magnesium aluminum oxide (MgAl₂O₄) (No. 227), spinel structure, in shear on (111) along [-1-12], other stresses relaxed | r2SCAN meta-GGA | distance between the Al-O neighbours that the load stretches most (at 17.5% shear strain) 2.080 Å | distance between the Al-O neighbours that the load stretches most (at 21% shear strain) 2.137 Å